Simulation summary

* NaLaIn2I6 [R3]: LAK (remark: doubtful) CBM effective mass 2.24 mₑ
* anatase hafnium dioxide, uniaxial strain ∥ [001]: +2%, transverse dimensions constant: HSE06+BSE EB of the lowest-lying direct exciton 0.597 eV, lowest bright exciton energy 5.777 eV, n_BSE(589 nm) 2.072 [observed: unstrained HfO2 (phase not stated): refractive index = 1.95 (infrared)]